Calculated properties

[PBE0-D3(BJ)//ωB97X-D3(BJ)] gas-phase oxidative addition NbHCp2 + NH3 → NbH2(NH2)Cp2 (remark: the same calculation in ωB97M-V missed its lab check on transition metals' reaction enthalpies): molar reaction enthalpy Δ_rH at T = 298 K = -32.8 kJ/mol
[ωB97X-D3(BJ)] the gas-phase protolysis Al(CH3)2Cl + PH3 → Al(CH3)(PH2)Cl + CH4: S(TS) − S(separated reactants) at 298 K and 1 bar on the singlet spin surface = -152.9 J/(mol K), ΔZPVE from the separated reactants to the singlet TS = 2.2 kJ/mol
[HSE06 on r2SCAN geometries] a-InGaZnO (In:Ga:Zn = 2:1:2), In atom (bonded to 5 O; 2.25 Å from the defect) at an O vacancy (charge +2; the missing O was bonded to 3 In and 1 Zn; nearest metals Zn at 2.0 Å, In at 2.2 Å, In at 2.6 Å, Zn at 2.8 Å and In at 3.2 Å) (remark: such values missed their lab check, which had only other elements; a learned potential made the glass): ¹¹⁵In nuclear quadrupole coupling constant (C_Q) = 227 MHz
[r2SCAN+rVV10] OH-terminated α-cristobalite SiO2(101) with 4.9 OH nm⁻² as single silanols, reaction O-GaMe2* + iPrOH → O-GaMe(OiPr)* + CH4 (co-reactant's ligand exchange; following O-H* + GaMe3 → O-GaMe2* + CH4; the grafted Ga is bonded to one O and one OH of the surface), cell area 1.63 nm²: energy of the slab's highest occupied state with respect to vacuum after reaction and desorption of any gaseous byproduct = -6.82 eV, post-reaction slab LUMO (vs. vacuum, any volatile product removed) = -1.14 eV, shift in the cell's dipole toward the vacuum after the step and purge of any gaseous product, referenced to the pre-step surface = 0.44 e Å
[DFT-r2SCAN] diamond cubic Si in Fd-3m, interstitial C, net spin 1 μB at charge +1 and 0 μB at charge 0 (remark: from an extrapolated curve; such barriers missed their lab check, and real ones can be far lower): height of the crossing point above the initial-state minimum in the configuration coordinate diagram, hole capture at q = 0 = 0.01 eV
[PBEsol ΔSCF on r2SCAN+rVV10 geometries] HfO2(001) (monoclinic, clean surface), O atom (in HO2; bonded to H and O, and to Hf of the surface; donating an H bond to O) of reacted H2O2 (split into HO2 (on Hf) and H (on O)), surface coverage 0.95 nm⁻² (remark: its lab check passed, but had no case like this; the surface is metastable, as it has a lower form; other products may be lower; less sure, as electrons probably drifted into a level that the hole pulls down): O 1s BE (vs. E_vac of the adsorbate-free surface, one-point calibration to experiment) = 539.20 eV, ΔE_B(O 1s) relative to the substrate line = 3.02 eV
[RPBE//rev-vdW-DF2] splitting of surface-bound SiH4 into adsorbed SiH3 and one hydrogen adatom on the silicon-terminated (10-12) face of TaSi2 precovered with 6.5 iodine atoms per square nanometer, supercell area of 1.53 nm² (remark: not checked against measurements; the surface itself rearranges; an adsorbed state may be short-lived; the layer rearranges into a higher form than its reference, and a lower one may exist; the search may have missed a lower arrangement of the layer): ΔE_rxn (species adsorbed separately) = 1.33 eV
[r2SCAN+rVV10] hydroxylated (001) face of monoclinic-phase ZrO2 with bridge-bonded OH at an areal density of 7.5 nm⁻², band of the bend of OH bonded to two Zr (the 2nd highest in wavenumber of 4 such; one mode per cell) at the reacting site after the step O-H* + MoO2Cl2 → O-MoO2Cl* + HCl, 1.1 nm² surface cell (remark: not checked against measurements; the product may have lower forms): integrated IR absorption intensity per cell, polarised along the surface normal = 0.7 km/mol
[r2SCAN + T-matrix and Boltzmann transport] wurtzite InN in P63mc, C on In's site, charge +1, C relaxed off the site, no free-carrier scattering, averaged over directions (remark: this method missed its lab check on dopants that give free carriers; the defect's scattering is probably a little low; rough, as it's largely extrapolated to long waves): κ_L at 300 K with 1 × 10²¹ defects/cm³ = 7.28 W/m·K
[HISS + one-dimensional multiphonon theory with HSE06 coupling] GaN (gallium nitride), complex formed by Cd on the Ga site and Cd on the Ga site, net magnetization 3 μB (q = +1), 2 μB (q = 0) (remark: the spin is unsure; such values missed their lab check badly, and real capture can be far faster): σ_p(T = 300 K) for direct multiphonon capture of a hole at a defect of charge 0 = 1.7e-14 cm²
[DFT-HSE06] interstitial oxygen near the interface between amorphous HfO2 and the underlying amorphous Al2O3, 0.3 Å from interface 2 in the amorphous Al2O3 layer, with 2 Al and 1 Hf nearest neighbors at charge 0 versus 2 Al and 1 Hf at charge -2 (remark: one site in one model; includes a wider rearrangement of the stack; the defect moves or rebonds away from this site; not converged with the cell's size; this method missed its lab check; includes rebonding): mass-weighted atomic displacement on charge capture or emission, ΔQ (0/-2) = 23.3 amu^½ Å
[r2SCAN with semicore states] a-InGaZnO (In:Ga:Zn = 2:3:1), In atom (bonded to 5 O at 2.07 to 2.17 Å) (the higher in coupling of 2 such), defect-free, melt-quenched sample 5 (remark: such values missed their lab check, which had only other elements; a learned potential made the glass): ¹¹⁵In nuclear quadrupole coupling constant (C_Q) = 173 MHz
[DFT-r2SCAN] amorphous Ga-Zn oxide (Ga:Zn = 1:1), O atom (of a hydroxyl; neighbours Zn at 1.91 Å (which has 4 O), Zn at 1.99 Å (4 O), Ga at 2.35 Å (5 O); H at 0.993 Å; 0.99 Å from the defect) at interstitial H (charge +1; as a hydroxyl; nearest metals Zn at 2.2 Å, Zn at 2.5 Å, Ga at 2.7 Å, Zn at 2.7 Å and Ga at 2.8 Å) (remark: such values missed their lab check; a learned potential made the glass; includes a lasting rearrangement of the glass; the sign means little, as η is near 1): ¹⁷O quadrupole coupling C_Q (eQV_zz/h) = -4.31 MHz, η (EFG) = 0.89
[ωB97M-V/SMD//B3LYP-D4] aqueous-phase acidic Si–Cl hydrolysis with H3O⁺ in a Si(SiH3)3–Cl cluster representing silicon after halogen etching, 2 additional explicit water molecules, 1 M etchant, associative mechanism (remark: this method missed its lab check; probably too high, as the hydronium must stay beside the bond): complexation free energy at 25 °C (reactant complex minus separated reactants) = 35.0 kJ/mol, Gibbs free energy of the intermediate (adduct) relative to the separated reactants at 25 °C = 71.2 kJ/mol, relative free energy of the product complex (PC) at 25 °C, with the sum of the isolated reactants set to zero = 73.6 kJ/mol
[LAK on r2SCAN geometries] a-InZnO (In:Zn = 1:2), Zn atom (bonded to 4 O at 1.94 to 2.08 Å), defect-free, melt-quenched sample 5 (remark: such values missed their lab check; a learned potential made the glass): ⁶⁷Zn NMR quadrupolar coupling parameter C_Q = 21.4 MHz
[HSE06 on r2SCAN geometries] a-GaZnO (Ga:Zn = 1:5), Ga atom (bonded to 4 O; 3.11 Å from the defect) at an O vacancy with one H 2.3 Å away (charge -1; as H on metal; the missing O was bonded to 1 Ga and 3 Zn; the metals nearest to the vacant site are Zn at 1.3 Å, Ga at 1.5 Å, Zn at 2.0 Å, Zn at 2.4 Å and Zn at 3.5 Å) (remark: such values missed their lab check; a learned potential made the glass; metals trap two of the electrons, and in HSE06 such forms are almost never as stable as charge +1): ⁷¹Ga quadrupole coupling constant (C_Q) = -18.2 MHz
[r2SCAN+rVV10] hydroxylated (0001) surface of hexagonal La2O3 with 10.0 OH groups per square nanometer, loss peak (mostly the O-H stretch of weakly hydrogen-bonded OH bonded to three La) in the infrared difference spectrum (after less before, reacting groups only, field normal to the surface, 20 cm-1 line width) of the step O-H* + MoO2Cl2 → O-MoO2Cl* + HCl, 1.2 nm² surface cell (remark: such values missed their lab check in r2SCAN+rVV10; one of several forms of this termination; the product may have lower forms): vibrational frequency in the harmonic approximation = 3718 cm⁻¹
[DFT-HSE06] interstitial H near the interface of pseudomorphic In0.5Ga0.5As on InP(001), 8.9 Å into the In0.5Ga0.5As from interface 1, bonded to 1 As at charge +1, bonded to 1 Ga at charge -1 (remark: one site in one model; this method missed its lab check): effective electron correlation energy, U_eff, of the defect in charge state 0 = -0.67 eV
[rev-vdW-DF2] the reaction Al(CH3)* → Al* + CH3* on Al/Rh-terminated RhAl(110) precovered with 4.0 Cl per nm², 1.01 nm² cell (remark: this method missed its lab check on clean surfaces' barriers; the barrier may be too high, as the path starts above the reactants' lowest state): forward activation barrier from the adsorbed reactant = 1.77 eV, ΔE_a,app (covered − clean), with gas-phase reference states = 0.39 eV
[HSE06 on r2SCAN geometries] rutile GeO2 (P42/mnm) containing 1.5×10²¹ cm⁻³ substitutional F on O sites (2.08% site fraction), neutral dopants in a periodic supercell, undoped r2SCAN lattice parameters, without SOC (remark: not checked against measurements): free-electron count per dopant = 1, theoretical undoped host band gap = 3.720 eV
[DFT-r2SCAN] zircon (ZrSiO4), F interstitial (remark: this charge state isn't settled): Bader charge of the F atom in charge state +2 = -0.87 e
[DFT-r2SCAN] a-GaZnO (Ga:Zn = 2:1), O atom (bonded to 3 Ga; 2.84 Å from the defect) at an O vacancy holding one H (charge -1; as H on metal; the missing O was bonded to 2 Ga and 1 Zn; nearest metals Zn at 1.8 Å, Ga at 1.8 Å, Ga at 2.4 Å, Ga at 3.0 Å and Ga at 3.2 Å) (remark: such values missed their lab check; a learned potential made the glass; it may ionize in a larger cell; metals trap two of the electrons): ¹⁷O quadrupole coupling C_Q (eQV_zz/h) = 5.72 MHz, η (EFG) = 0.83
[r2SCAN on HSE06 geometries] diamond (carbon), complex formed by a substitutional N impurity and a substitutional S impurity, charge +2, spin 1/2, about C3v symmetry, nucleus: C with 1 N at 1.49 Å and 3 C at 1.52 to 1.56 Å, 1.49 Å from the atom with the most spin, mean of 3 alike (remark: in a test radical the isotropic part was over 25% off the all-electron value): ¹³C Fermi contact term a = -7.19 MHz, axial component b of the carbon-13 hyperfine tensor (A∥ = a + 2b) = 1.02 MHz
[harmonic transition-state theory on rev-vdW-DF2] surface reaction SiH4* → SiH3* + H* on the silicon-terminated (111) face of C54-phase TiSi2 at an initial CH3 coverage of 10.3 per nm², supercell area of 1.36 nm² (remark: this method missed its lab check on clean surfaces' barriers; the surface itself rearranges; the layer has a lower arrangement that the search missed; may include a further rebuilding of the surface): log10 of the forward rate constant in s⁻¹ at 200 °C = 1.0, log10 of the forward rate constant in s⁻¹ at 300 °C = 2.5, log10 of the forward rate constant in s⁻¹ at 400 °C = 3.6
[r2SCAN on a learned potential's geometries] additional H atom in a-Ti42C17N41, mean value for the set of cells (remark: a learned potential made the glass; too high, as those sites weren't relaxed in DFT): median site-energy offset above the most stable site, excluding it = 1.44 eV
[DFT-r2SCAN] W2C (ditungsten carbide) in No. 162, Cd on the C site, most favorable crystallographically distinct site, rich conditions limited only by the pure elements or spontaneous vacancies, no other intermetallics or compounds included (remark: not checked against measurements): dissolution energy of Cd from bulk Cd (W-rich) = 7.09 eV, dissolution energy of Cd from bulk Cd (C-rich) = 7.17 eV
[r2SCAN+rVV10] strontium and tin co-doped GaN, hexagonal BN-like polymorph with planarity enforced, 12.5% and 12.5% of cation sites respectively, zero external stress, random alloy modelled by one Ga36Sr6Sn6N48 SQS: effective coordination number of Ga = 3.6, average length of bonds to Ga = 1.964 angstrom, effective coordination number of Sn = 4.6, average length of bonds to Sn = 2.119 angstrom, effective coordination number of Sr = 4.6, average length of bonds to Sr = 2.401 angstrom
[optB88-vdW//rev-vdW-DF2] IrF5 on Ir(100) (remark: the same calculation in rev-vdW-DF2 missed its lab check on binding energies): ΔG_ads (harmonic approximation, 200 °C, 10 Pa) = -2.73 eV, ΔG_ads (harmonic approximation, 300 °C, 10 Pa) = -2.43 eV, ΔG_ads (harmonic approximation, 400 °C, 10 Pa) = -2.14 eV
[ωB97X-D3(BJ)] transition state of the gas-phase abstraction Cu(P(CH3)3)Cp + CH3 → Cu(P(CH2)(CH3)2)Cp + CH4, reaction path with spin multiplicity 2: breaking C–H bond length = 1.33 angstrom, MBO of the breaking C–H bond = 0.50, r_C–H (forming bond) = 1.35 angstrom, C–H Mayer bond order (forming bond) = 0.54
[optB88-vdW//rev-vdW-DF2] the reaction H2* → 2 H* on Ru(0001) precovered with 1.9 Me-amd per nm², 1.59 nm² cell, Me-amd: N,N'-dimethylacetamidinate (remark: the same calculation in rev-vdW-DF2 missed its lab check on clean surfaces' barriers): forward activation barrier from the adsorbed reactant = 0.06 eV, reverse reaction barrier with respect to separately adsorbed products = 0.78 eV, E_TS − E(gas-phase reactant) = -0.37 eV
[DFT-r2SCAN] amorphous In2O3, O atom (bonded to 3 In; 2.05 Å from the defect) at interstitial H (charge +1; as a hydroxyl; nearest metals In at 2.6 Å, In at 2.7 Å, In at 3.1 Å, In at 3.3 Å and In at 3.4 Å) (remark: not checked against measurements; a learned potential made the glass; includes a lasting rearrangement of the glass; without the cell's charged background, about 0.2 eV higher per unit of positive charge; with the core hole its sign may differ): initial-state O 1s core-level shift (CLS) from the mean O binding energy in the defect-free film = 0.12 eV, defect-induced initial-state shift in the O 1s binding energy of the same atom = -0.10 eV
[r2SCAN+rVV10] system of one Cl atom and a single unsupported 1H-WSe2 sheet without defects, at the point of landing (remark: within the noise): 2nd highest harmonic vibrational frequency of the guest (sheet fixed) = 25 cm⁻¹, 3rd highest guest frequency from a partial Hessian with the sheet frozen, negative if imaginary = -28 cm⁻¹